Computed values

DFT (r2SCAN) run on SrCa2NSb [P4/mmm] finished: G_VRH = 48.59 GPa, isotropic Young's modulus in the Voigt–Reuss–Hill (VRH) scheme = 113.9 GPa, elastic constant C11 = 122.9 GPa, elastic constant C12 = 34.04 GPa, elastic constant C13 = 20.46 GPa, elastic constant C33 = 124.9 GPa